DFT results

Sr4ZnIn (P4/mmm); HSE12s; volume per atom: 40.4 Å3/atom
La2YCl3 (C2/m); optPBE-vdW; DOS near E_F (about ±0.4 eV): 0.824 states/eV per atom; frequency of the highest optical mode at Γ in the computed cell: 249.3 cm-1
CdMgO2 (P4/mmm); LDA; softest optical mode frequency at q = 0 (negative if unstable): 150.2 cm-1
RbTlPdF3Br (Pm), (001) biaxial strain, ε_∥ = +2%, ε_⊥ = 0; vdW-DF; ΔE vs. the undeformed cell: 2.846 meV per atom; avg. in-plane stress (+ = tension): 0.861 GPa
Sn2Si3C4Ge (R3m), at 6 GPa; PBEsol; DOS near E_F (about ±0.2 eV): 0.129 states/eV per atom
CsSrAs (P4/nmm); r²SCAN; harmonic average of the effective mass of holes over crystal directions: 1.027 m₀
Cu2CdPbS2Se2 (Fmm2); SevenNet-l3i5 (machine-learned potential); softest optical mode frequency at q = 0 (negative if unstable): 42.06 cm-1
MgInGaTe4 (I-4); r²SCAN; elastic stiffness c13: 21.00 GPa; elastic stiffness c33: 41.12 GPa; elastic stiffness c44: 21.28 GPa; VRH Poisson's ratio: 0.261; isotropic aggregate V_P: 3.111 km/s; S-wave velocity of the polycrystalline material: 1.770 km/s
SrTiSb (I4/mmm), +1% biaxial strain parallel to (110); HSE06; softest optical mode frequency at q = 0 (negative if unstable): 80.52 cm-1
CaLuZn4 (F-43m); N12; DOS near E_F (about ±0.2 eV): 0.426 states/eV per atom
PbNb2O6 (C2/m); r²SCAN; ⟨d⟩ from the Pb site to its 6 NNs: 2.538 angstrom
NiPt2Pd (P4/mmm); HSE06; net magnetic moment μ: 0.53 μB per atom
CoPdNi2 (P4/mmm); HSE06 (remark: doubtful: it relaxed to a cell whose proportions differ from the given one's by over 8%); volume per atom: 12.8 Å3/atom
MgY3O (Pmmm); SevenNet-l3i5 (machine-learned potential); volume per atom: 22.6 Å3/atom
SnV2O6 (C2/c); HSE06 (remark: doubtful); CBM effective mass: 1.36 m₀
wurtzite CdSe (P63mc), +2% biaxial strain parallel to (10-10); PBEsol+D3 (remark: without LO-TO splitting); highest Γ-point phonon frequency: 189 cm-1